Simulation summary

compound, space group, case, theory, P-wave modulus M as provided to AMSET [GPa]
BaSiP2, C2/c, -, strained cells' stresses (r2SCAN), 103
Cu2AlBSe4, I-4, "temperature: 900, carriers: electrons, doping: 19", r2SCAN, 136
SrGeSe2, Pmc21, -, strained cells' stresses (r2SCAN+rVV10), 80
Ba4ZrO6, R-3c, -, strained cells' stresses (r2SCAN), 136
Ge3P4, I-42m, "temperature: 600, bands: hse06, carriers: electrons, doping: 19", strained cells' stresses (r2SCAN), 118
molybdenum ditelluride, R3m, -, strained cells' stresses (r2SCAN+rVV10), 75
Zn2Sn2SbP3, C2, -, strained cells' stresses (r2SCAN+rVV10), 119
monoclinic zinc tungstate, -, -, strained cells' stresses (r2SCAN), 235